DFT results

Within r2SCAN, Si₃Ge₆C [R3m] (+1% axial strain in the [0001] direction) is found to have a ⟨ε⊥⟩ of -0.162 %.
Within r2SCAN, Ti4Mn3Fe [I4/mmm] (+1.6% uniaxial strain along [001]) is found to have a ⟨ε⊥⟩ of -0.379 %.